We ran r2SCAN+rVV10 on the (001) surface of Mg3In4 (I4/mmm) and found that its specific surface energy is 0.6 J/m^2.

When a (20-21) slab of AlN4Ta3 (P6_3/mmc, #194) is calculated with r²SCAN, the specific surface energy is 2.8 J/m^2.